Calculated properties

Compound & Case & Functional & Remark & Transition level above valence band (+1/0) [eV] & Transition level below conduction band (+1/0) [eV] \\
\hline
double perovskite CaMoO$_{6}$Sr$_{2}$ & F substituting for O, 4e (0.36, 0.23, 0.05) & r2SCAN with HSE06 band edges & further charges may be stable & 3.04 & 0.74 \\